Computed values

PBEsol + transition-state theory with r²SCAN vibrations run on titanium disilicide (Fddd), no deviation from stoichiometry, a = shortest and c = longest cell edge (remark: the same calculation in r2SCAN missed its lab check on diffusion in compounds; leaves out a mechanism that could be faster; a lower path may exist) finished: Arrhenius activation energy at 300 °C of the net-transport (not tracer) diffusivity of whole formula units (along c) = 5.09 eV, log10 of the net-transport (not tracer) diffusivity of whole formula units in cm²/s at 100 °C (along c) = -66.9, log10 of the net-transport (not tracer) diffusivity of whole formula units in cm²/s at 300 °C (along c) = -43.0, log10 of the net-transport (not tracer) diffusivity of whole formula units in cm²/s at 400 °C (along c) = -36.3
HSE06 hybrid DFT run on polar Pca2₁ phase of ZrO2 with 9.38 cat.% Co and compensating vacancies on 4.69% of O sites, zero external stress, one Zr29Co3O61 SQS supercell, one domain, index 1 for the long axis and 3 for the polar axis, pointing along P relative to fluorite (remark: not checked against measurements) finished: piezoelectric constant d33 = -0.4 pm/V, piezoelectric constant d31 = -1.4 pm/V, piezoelectric constant d32 = -2.3 pm/V, piezoelectric constant d15 = -1.7 pm/V, piezoelectric constant d24 = 8.3 pm/V, piezoelectric constant d33,f of a clamped film (along c) = -1.68 pm/V
r²SCAN+rVV10 run on M-phase (P21/c) ZrO2 (010) film with 6 layers of metal ions and vacuum on both sides, 27 Å² surface cell, each side modified by 1 × (−3 O, +2 N) (remark: not checked against measurements) finished: polar displacement of the cations relative to the anions in the film's middle (in-plane magnitude) = 0.064 Å, polar displacement of the cations relative to the anions in the film's middle (out-of-plane magnitude) = 0.000 Å
HSE06 hybrid DFT run on disilicon dinitride oxide (Cmc21), Ti on the Si site, charge -1, spin 1/2, about C1 symmetry, nucleus: Si with 1 O at 1.63 Å and 3 N at 1.67 to 1.74 Å, 3.23 Å from the atom with the most spin (remark: the isotropic part lacks core polarization) finished: principal ²⁹Si hyperfine value (smallest in size) = -29.5 MHz, principal ²⁹Si hyperfine value (middle in size) = -29.9 MHz, principal ²⁹Si hyperfine value (largest in size) = -34.1 MHz
B2GP-PLYP-D3(BJ)//ωB97X-D3(BJ) run on gas-phase DEA reaction B(CF3)Cl2 + e⁻ → B(CF3)Cl⁻ + Cl (remark: not checked against measurements; a ground state's spin is unsure) finished: thermochemical threshold energy at 0 K = 3.74 eV
optB88-vdW//rev-vdW-DF2 run on adlayer of RuCp on Al-terminated RuAl(100), surface cell area 1.07 nm² (remark: not checked against measurements) finished: mean formation energy per adsorbate (0.9 per nm², against Ru(s), CH4(g) and H2(g)) = 4.68 eV, mean formation energy per adsorbate (1.9 per nm², against Ru(s), CH4(g) and H2(g)) = 4.61 eV, mean formation energy per adsorbate (2.8 per nm², against Ru(s), CH4(g) and H2(g)) = 4.59 eV, mean formation energy per adsorbate (3.7 per nm², against Ru(s), CH4(g) and H2(g)) = 4.94 eV
ωB97M-V/SMD//B3LYP-D4 with 12 explicit outer waters run on aqueous [MoO2(C2H4NO2)(OH)(H2O)], octahedral, singlet, ligand bound by 1 amine N and 1 carboxyl O; ligand, in any protonation state: glycinate finished: total intrinsic atomic orbital charge on the outer waters = 0.00 e
rev-vdW-DF2 run on elementary step TiF4* → TiF3* + F* at the N/Ti-terminated (100) surface of TiN (remark: this method puts whole depositions too far uphill) finished: reaction energy (each species adsorbed separately) = 1.22 eV
optB88-vdW//rev-vdW-DF2 run on reaction SiH2Cl2* → SiHCl2* + H* on Si-terminated CoSi2(111) precovered with 5.4 SiCl per nm², surface cell area 1.12 nm² (remark: the same calculation in rev-vdW-DF2 missed its lab check on clean surfaces' barriers; the clean surface's value is doubtful) finished: energy of the transition state less that on the clean surface, both relative to the gas = 0.24 eV
DD-PBE0 on HSE06 geometries run on silicon, Au interstitial, charge 0, spin 1/2, about Td symmetry, nucleus: Si with 4 Si at 2.35 to 2.36 Å, 9.74 Å from the atom with the most spin, mean of 12 alike (remark: this charge is never the stable one; probably depends on the cell's size) finished: net spin on the atom (in its Voronoi cell) = 0.005 electrons
DD-PBE0 run on interstitial O in amorphous In-Zn-O with an In/Zn atomic ratio of 1/1, at a site where it rests at charge 0 as a peroxide ion, with O bonded to Zn at 2.04 Å, In at 2.19 Å, In at 2.21 Å, and O bonded to Zn at 2.16 Å, In at 2.23 Å, Fermi level at the conduction band minimum, against ½O2 (remark: a learned potential made the glass; not checked against measurements, and a related check on crystals missed; a single hole may be bound too weakly; one site in one model) finished: formation energy (charge -1) = 0.07 eV
LAK on r²SCAN geometries run on amorphous In-Ga-O with In:Ga = 1:5, O atom (bonded to 2 In and 1 Ga; 2.74 Å from the defect) at an O vacancy holding one H (charge +1; as H on metal; the missing O was bonded to 3 Ga; nearest metals Ga at 1.8 Å, Ga at 1.8 Å, Ga at 2.2 Å, Ga at 3.5 Å and Ga at 3.9 Å) (remark: such values missed their lab check; a learned potential made the glass) finished: quadrupole coupling C_Q of ¹⁷O = 5.36 MHz